At the DFT (LDA) level, tetragonal Tl1 V2 (I4/mmm) shows a calculated band gap of 0.00 eV.

At the MACE-MPA-0 (machine-learned potential) level, isoferroplatinum (FePt3) (remark: not the ground state; without LO-TO splitting) shows a highest zone-center phonon of 184 cm⁻¹.

At the SG4 level, rhombohedral Hg1 Mg1 O2 (R-3m) shows a volume of 13.3 Å³ per atom.

According to r2SCAN+D3(BJ)+SOC, triclinic Hf3 S1 Se2 Te3 (P1) (remark: doubtful: it includes the strain energy of another functional's geometry) has an energy of mixing from Hf3SSe5 and Hf3STe5 in the R3 structure of 7.099 meV/atom.